We ran DFT (r2SCAN) on the (010) surface of wolframite-type MgMoO4 [P2/c] (ending in 2 O over Mg, from the bulk band edges) and found that its conduction band minimum below the vacuum level is 4.15 eV.

When a (0001) slab of rhombohedral CaRh4Sc3 [R-3m] (terminated by half a layer of Ca, with Rh beneath) is calculated with DFT (r2SCAN), the surface formation energy is 1.43 J/m^2.

When a (100) slab of tetragonal IrO4Ru [I4_1md] (O-terminated, with RuIrO2 beneath) is calculated with DFT (r2SCAN), the surface formation energy is 1.56 J/m^2.

When a (001) slab of orthorhombic MoO4Sr2 [Pbca] (terminated by half a layer of O, with O, Sr2Mo, O, 2 O and O beneath, from the bulk band edges) is calculated with hybrid DFT (HSE06), the valence band maximum below the vacuum level is 3.75 eV.

We ran RPA+ on r²SCAN's orbitals on vacancy-assisted diffusion of substitutional Ge on In sites in zinc-blende indium(III) phosphide (q=-2) (remark: r2SCAN's gap at that k-point is only 0.34 eV in one structure, and the RPA is unsure at small gaps; this method missed its lab check) and found that its Em (3D) is 2.63 eV.

When monoclinic In2Se3Zr [P2_1/m] is calculated with hybrid DFT (HSE06), the calculated energy band gap of an isolated layer is 1.30 eV.

We ran r²SCAN+rVV10 on the (110) surface of La5Si2Bi2 [Cmce] (ending in half a plane of La over La and Si) and found that its surface formation energy is 1.03 J/m^2.

We ran DFT (r2SCAN) on a (100) slab of monoclinic CrFO4Y [C2/m] (O-terminated, with F and Cr beneath) and found that its change in distance of the outermost O atoms from the slab midplane on relaxation is 0.04 angstrom.

We ran r²SCAN+rVV10 with HSE06 band edges on V_{Cd} in tetragonal Cd2HgMgS4 [I-42m] (defect formation energy minimized over growth conditions) and found that its formation energy in the +4 charge state with the Fermi level at the valence band maximum is 0.95 eV, its formation energy in the +3 charge state with the Fermi level at the valence band maximum is 0.93 eV, its formation energy in the +2 charge state with the Fermi level at the valence band maximum is 0.99 eV, its formation energy in the +1 charge state with the Fermi level at the valence band maximum is 2.12 eV, its formation energy in the 0 charge state with the Fermi level at the valence band maximum is 2.55 eV and its formation energy in the -1 charge state with the Fermi level at the valence band maximum is 3.37 eV.

When the (100) surface of Sr4Ti4O11 [Amm2] (ending in O over Ti2O3) is calculated with DFT (r2SCAN), the work function Φ is 3.50 eV.

We ran DFT (r2SCAN) on a (001) slab of orthorhombic Cu2Lu [Imma] (terminated by 2 Cu, with Lu beneath) and found that its work function Φ is 4.08 eV.

We ran hybrid DFT (HSE06) on Tm_{Ta} in alumotantite (aluminium tantalate) (remark: further charges may be stable; 4f levels left out) and found that its (-/2-) defect level above the top of the valence band is 0.96 eV and its (-/2-) defect level below the bottom of the conduction band is 4.00 eV.

When a (110) slab of orthorhombic BaN8OSi6 [Imm2] (terminated by half a layer of Ba, with N beneath, from the bulk band edges) is calculated with DFT (r2SCAN), the valence band maximum below the vacuum level is 5.02 eV.

We ran r²SCAN+rVV10 on Ca2Br3Cl [C2/m] and found that its center-to-center distance between adjacent layers in the bulk is 6.08 angstrom and its d_min (interlayer, atom to atom) is 3.90 angstrom.

When the (10-1) surface of CaBi2O4 [C2/c] (ending in O over O and Ca2Bi2, from the bulk band edges) is calculated with DFT (r2SCAN), the valence band maximum below the vacuum level is 5.18 eV.

When Al_{Zn} in triclinic CuInS5Zn3 [P1] (1a (0.0, 0.2, 0.4)) is calculated with hybrid DFT (HSE06), the (+/0) defect level above the top of the valence band is 2.14 eV and the (+/0) defect level below the bottom of the conduction band is 0.03 eV.

We ran DFT (r2SCAN) on a (103) slab of tetragonal RuTi2V2 [I4/mmm] (V-terminated, with Ti beneath) and found that its surface formation energy is 2.51 J/m^2.

When a (0001) slab of hexagonal close-packed zirconium (Zr-terminated, with Zr beneath) is calculated with DFT (r2SCAN), the change in distance of the outermost Zr atoms from the slab midplane on relaxation is -0.10 angstrom.

When In_{Cd} in monoclinic CdMg2Se3 [Cc] (defect formation energy minimized over growth conditions) is calculated with r²SCAN+rVV10 with HSE06 band edges (remark: further charges may be stable), the formation energy with the Fermi level at midgap is -0.18 eV.

When H_{i} in bixbyite indium sesquioxide is calculated with hybrid DFT (HSE06) (remark: shallow levels aren't counted), the q (only stable state) is 1 e.

When Y_{i} in orthorhombic yttrium oxyfluoride [Pnma] (defect formation energy minimized over growth conditions) is calculated with r²SCAN with HSE06 band edges, the formation energy with the Fermi level at midgap is 1.78 eV.

When a (010) slab of orthorhombic CaMg2Pt [Pnma] (Mg-terminated, with CaPt beneath) is calculated with DFT (r2SCAN), the change in distance of the outermost Mg atoms from the slab midplane on relaxation is -0.06 angstrom.

We ran hybrid DFT (HSE06) on the (010) surface of Ba2CaUO6 [P21/c] (ending in O over O and Ba2CaUO2, from the bulk band edges) and found that its valence band maximum below the vacuum level is 6.64 eV.

When a (100) slab of tetragonal CuIrZn2 [P4/mmm] (terminated by half a layer of CuZn, with IrZn beneath) is calculated with DFT (r2SCAN), the work function Φ is 4.17 eV.

When Sr6SeS5 [C2/m] is calculated with r²SCAN+rVV10 with HSE06 band edges, the Fermi-level limit for hole doping measured upward from the top of the valence band is -0.33 eV and the depth of the n-type pinning level below EC is -1.43 eV.

We ran r²SCAN with HSE06 band edges on Zn vacancy in ZnAlAsSe [R3m] (remark: further charges may be stable) and found that its (-/2-) defect level above the top of the valence band is 1.30 eV and its (-/2-) defect level below the bottom of the conduction band is 1.12 eV.

When a (0001) slab of 3R-molybdenum(IV) sulfide [R3m] (S-terminated, with Mo beneath, from the bulk band edges) is calculated with r²SCAN+rVV10, the conduction band minimum below the vacuum level is 4.34 eV. In experiments on MoS2 (P63/mmc), the electron affinity is 4 eV.

We ran r²SCAN+rVV10 with HSE06 band edges on beta-HgS [F-43m] and found that its depth of the n-type pinning level below EC is -1.00 eV.

We ran hybrid DFT (HSE06) on Tb on Pb's site in tetragonal PbTiO3 [P4mm] (remark: further charges may be stable) and found that its emission bandwidth at room temperature for hole capture by a center of charge 0 is 0.62 eV.

We ran DFT (r2SCAN) on a random substitutional alloy of NbxSc1−xB2 (x = 0.25) [P6/mmm] and found that its average first-neighbour Nb–B interatomic distance is 2.49 angstrom and its average first-neighbour Sc–B interatomic distance is 2.50 angstrom.

We ran hybrid DFT (HSE06) on a (100) slab of orthorhombic CuO2Rb [Cmcm] (CuO2Rb-terminated, with CuO2Rb beneath, from the bulk band edges) and found that its valence band maximum below the vacuum level is 5.31 eV.

When neutral V_{Al} in tetragonal AgAlSe4Zn2 [I-42m] (aluminum-rich environment) is calculated with DFT (r2SCAN), the ΔEf without atomic relaxation is 5.40 eV and the change in net magnetic moment is 1 Bohr magnetons.